DFT results

compound & system & theory & remark & onset of the O K-edge absorption (where the cross-section reaches 0.25 Mb) [eV] & centroid of the O K-edge absorption (over 528 to 548 eV) [eV] & peak energy of the O K-edge absorption (1st of 2 peaks) [eV] & peak energy of the O K-edge absorption (2nd of 2 peaks) [eV] \\
\hline
non-crystalline In–Ga–Zn oxide with [In]:[Ga]:[Zn] = 5:1:6 & O atom (neighbours Zn at 2.00 Å (which has 5 O), In at 2.11 Å (6 O), In at 2.15 Å (5 O), In at 2.28 Å (6 O)), quenched, defect-free, sample ID 5, 1 eV broadening applied, energy calibrant: measured ZnO peak & r2SCAN with a full core hole & such values missed their lab check; a learned potential made the glass & 531.78 & 538.67 & 533.7 & 538.9 \\